Compound & Symmetry & Functional & Theoretical band gap [eV] \\
\hline
Ga$_{3}$BN$_{3}$P & No. 156 & HSE06 & 1.34 \\